Simulation summary

Within r²SCAN+rVV10, a bilayer of BiTeCl (Te-Bi-Cl from the bottom) on BiTeCl (Cl-Bi-Te from the bottom) in AcB BcA stacking (sites lettered from the bottom, anions in capitals) (remark: not checked against measurements) is found to have an energy relative to AcB CaB stacking of 96.81 meV per unit cell and a vertical separation between the closest atomic planes of neighboring layers of 4.142 Å.